DFT results

| formula | symmetry | method | remark | energy of mixing from CaZrSi2O7 and CaZrGe2O7 in the C2 structure [meV/atom] |
|---|---|---|---|---|
| triclinic CaZrSiGeO7 | P1 | MACE-MPA-0 (machine-learned potential) | doubtful: the cell and its end members may not have kept one structure | -0.117 |